| Crystal | Symmetry | System | Theory | Result |
|---|---|---|---|---|
| ZrNb9 | #123 | - | r2SCAN meta-GGA | density of states within about 0.2 eV of the Fermi energy 1.501 states/eV per atom |
| TiMnIr | #74 | cell parameters taken from ZrMnIr | r2SCAN meta-GGA | density of states within about 0.2 eV of the Fermi energy 1.108 states/eV per atom; spin polarisation in the vicinity of the Fermi level 9.63 %; largest atomic spin magnetic moment 3.294 Bohr magnetons |
| Co2AlSn2 | #164 | - | WC | density of states within about 0.2 eV of the Fermi energy 0.354 states/eV per atom |
| GeTe3 | #11 | - | SCAN | density of states within about 0.2 eV of the Fermi energy 0.526 states/eV per atom |
| AuIn | #62 | - | HSE06 hybrid DFT | density of states within about 0.2 eV of the Fermi energy 0.243 states/eV per atom |
| Ni2AgCuIn2 | #187 | - | HSE06 hybrid DFT | density of states within about 0.2 eV of the Fermi energy 0.361 states/eV per atom |
| ZrIrNiSn | #160 | uniaxial strain ε = -1.2% along [11-20] | TASK | density of states within about 0.2 eV of the Fermi energy 0.598 states/eV per atom; Fermi-surface average of vF 3.995 10⁵ m/s |
| rock-salt InP | Fm-3m | - | TM | density of states within about 0.2 eV of the Fermi energy 0.507 states/eV per atom; Fermi-surface average of vF 7.030 10⁵ m/s |
| PtTa2Te6 | #12 | under 1 GPa | OFR2 | density of states within about 0.2 eV of the Fermi energy 0.439 states/eV per atom |
| Nb3SnC | #63 | - | r2SCAN meta-GGA | density of states within about 0.2 eV of the Fermi energy 0.584 states/eV per atom |
| BaY2Hg4 | #71 | - | AM05 | density of states within about 0.2 eV of the Fermi energy 0.777 states/eV per atom |
| FeCoPt | #194 | under 4.5 GPa | PBEsol+SOC | density of states within about 0.2 eV of the Fermi energy 0.550 states/eV per atom; largest atomic spin magnetic moment 2.739 Bohr magnetons; max. abs. orbital moment on a single atom 0.093 Bohr magnetons |